DFT results

Q: What does r2SCAN on r2SCAN+rVV10 geometries give for a surface Mo atom (bonded to 2 O and 10 Mo, and to C of the adsorbate; 1.1 Å below the adsorbate-free surface's top heavy atom) beside the adsorbed product of the step InMe3 → InMe2* + Me* on Mo(110), with half a layer of O in threefold hollows (2×1) (coverage 0.89 per nm²) (remark: the product may have lower forms)?
A: The ground-state Bader charge of Mo is 0.70 e and the Q_Bader of Mo (final state, incl. core-hole charge) is 0.24 e.